OH-terminated amorphous SiO<sub>2</sub> (4.1 OH nm⁻²), C atom (in a molecule with no bond to the surface; bonded to 2 H, O and C; C-O 1.44 Å, C-C 1.51 Å) of intact adsorbed (3-aminopropyl)triethoxysilane, coverage 0.69 per nm² by r2SCAN on r2SCAN+rVV10 geometries (remark: one small patch, and a learned potential made the glass; the surface is metastable, as it has a lower form) -> ground-state Bader charge of C 0.46 e, C Bader charge (core-hole state, incl. hole charge) -0.57 e, Bader electrons gained by the adsorbate upon core-hole creation (overestimates the charge transfer) 0.04